Simulation summary

Y₄PdCu₂Zn [R3̄m, rhombohedral] was studied in r2SCAN meta-GGA, where its D(E) averaged from about 0.2 eV below to about 0.2 eV above EF equals 0.553 states/eV per atom, its VRH shear modulus G equals 36.55 GPa, its Young's modulus E in the Hill approximation equals 94.73 GPa, its stiffness matrix element C11 equals 125.5 GPa, its stiffness matrix element C12 equals 54.40 GPa and its stiffness matrix element C13 equals 52.07 GPa. Within DFT (PBEsol), strontium iron niobate [C2/m, monoclinic] (remark: not the ground state) is found to have a D(E) averaged from about 0.2 eV below to about 0.2 eV above EF of 0.173 states/eV per atom, a spin polarization near the Fermi level of 16.52 % and a highest spin magnetic moment among all atomic sites of 3.840 μB. Within MS0, T′-phase lanthanum copper oxide (+1.6% biaxial strain in the (100) plane) is found to have a D(E) averaged from about 0.2 eV below to about 0.2 eV above EF of 0.104 states/eV per atom. Within r2SCAN+D3(BJ)-ATM, Ca₂YO₃ [P3̄m1, trigonal] is found to have a D(E) averaged from about 0.2 eV below to about 0.2 eV above EF of 0.171 states/eV per atom. Within r2SCAN meta-GGA, Zr₂PbB [R3̄m, rhombohedral] is found to have a D(E) averaged from about 0.2 eV below to about 0.2 eV above EF of 0.291 states/eV per atom and a mean Fermi speed of 6.458 10⁵ m/s. Within HSE06 hybrid DFT, Ti₅Mo₄ [P3̄m1, trigonal] (-1.2% biaxial strain in the (10-10) plane) is found to have a D(E) averaged from about 0.2 eV below to about 0.2 eV above EF of 0.749 states/eV per atom, an E_strain of 3.796 meV per atom and an average in-plane normal stress (+ tensile, − compressive) of -3.235 GPa. Within AM05, Ca3TaO6 [C2/m] (+3% biaxial strain in the (100) plane) is found to have a D(E) averaged from about 0.2 eV below to about 0.2 eV above EF of 0.898 states/eV per atom, an E_strain of 14.77 meV per atom and an average in-plane normal stress (+ tensile, − compressive) of 5.790 GPa. Within HSE06 hybrid DFT, Ti₃VAu₂ [Cm, monoclinic] is found to have a D(E) averaged from about 0.2 eV below to about 0.2 eV above EF of 0.600 states/eV per atom. Within optB86b-vdW, Sr₂Pt₃AuGa₄ [P4̄m2, tetragonal] (+2% biaxial strain in the (001) plane) is found to have a D(E) averaged from about 0.2 eV below to about 0.2 eV above EF of 0.483 states/eV per atom. Within r2SCAN meta-GGA, AgCu3Zn4 [P4/mmm] (-1.5% uniaxial strain along [001]) is found to have a D(E) averaged from about 0.2 eV below to about 0.2 eV above EF of 0.231 states/eV per atom. IrCo3 [Imm2] (+0.8% biaxial strain in the (001) plane) was studied in HSE06 hybrid DFT, where its D(E) averaged from about 0.2 eV below to about 0.2 eV above EF equals 0.357 states/eV per atom, its spin polarization near the Fermi level equals -22.18 % and its highest spin magnetic moment among all atomic sites equals 2.115 μB. Mg₄IrPtAl₂ [P6̄m2, hexagonal] (at 2 GPa) was studied in DFT-LDA, where its D(E) averaged from about 0.2 eV below to about 0.2 eV above EF equals 0.439 states/eV per atom.